First-principles data

Calculations on neutral H at an interstitial site (H(i)) in hexagonal close-packed Rh (36-atom simulation cell, with respect to the elemental phases) with RPBE (remark: doubtful: it includes the strain energy of another functional's geometry) yield a defect formation energy of 0.39 eV.